Simulation summary

At the DFT-r2SCAN level, the Y_Al–N_i center in AlN (aluminum nitride) (C1 geometry, q = +2) shows a bond length r(N–N) in the defect center of 1.202 angstrom and a total magnetic moment (spin contribution) of 1 μB.